Formula & Symmetry & Theory & DOS(E$_{F}$) [per eV per atom] \\
\hline
La2CoIr3Ge4 & P-4m2 & r²SCAN & 0.55 \\
Mn$_{5}$Mo$_{5}$Si$_{6}$ & #38 & r²SCAN & 0.52 \\
Ca3Ni4Sn2 & C2/m & r²SCAN & 0.57 \\
NbTe$_{4}$Ti & #10 & r²SCAN+rVV10 & 0.59 \\
Cu$_{2}$Pt$_{2}$Zr & #12 & r²SCAN & 0.46 \\
CoIrPt$_{2}$ & #160 & r²SCAN & 1.20 \\
orthorhombic URuH$_5$ & Immm, no. 71 & r²SCAN & 0.34 \\
Au$_{2}$Sr & #141 & r²SCAN & 0.34 \\
Ca$_{2}$IrPd$_{3}$Si$_{4}$ & #115 & r²SCAN & 0.35 \\
La$_{6}$RhSb$_{2}$ & #189 & r²SCAN+rVV10 & 0.91 \\
Ca$_{2}$MgSn$_{2}$ & #127 & r²SCAN & 0.33 \\
Ag$_{2}$NiTe$_{6}$V$_{2}$ & #2 & r²SCAN+rVV10 & 0.21 \\
Ir$_{2}$La$_{5}$Rh & #63 & r²SCAN & 0.63 \\
GaNb$_{5}$ & #65 & r²SCAN & 0.85 \\
Au$_{2}$Ho & #139 & r²SCAN & 0.33 \\
MgFe5 & F-43m & r²SCAN & 1.35 \\
AlAuPdZn & #216 & r²SCAN & 0.26 \\
La2Pt4AgZn3 & P-4m2 & r²SCAN & 0.43 \\
CHgNbZr & #164 & r²SCAN & 0.36 \\
AgAu$_{2}$Y$_{3}$ & #123 & r²SCAN & 0.53 \\
La2CoGeN & P21/m & r²SCAN & 0.52 \\
GePt$_{2}$SiY & #129 & r²SCAN & 0.48 \\
Mg5Pt10Si16 & F-43m & r²SCAN & 0.17 \\
Y2Co15Al2 & R-3m & r²SCAN & 0.67 \\
CaScAs & P4/nmm & r²SCAN & 0.31 \\
Pd$_{8}$Sc$_{3}$Sn$_{4}$Y & #166 & r²SCAN & 0.42 \\
Nd4Bi3 & I-43d & r²SCAN+rVV10 & 0.80 \\
Mn$_{2}$Ti$_{3}$W & #123 & r²SCAN & 1.06 \\
Ir$_{2}$SiZn & #63 & r²SCAN & 0.45 \\
Ga$_{2}$MgY$_{2}$ & #127 & r²SCAN & 0.58 \\
RhSm$_{3}$ & #62 & r²SCAN & 0.94 \\
SrCa3Pt & Cm & r²SCAN & 0.54 \\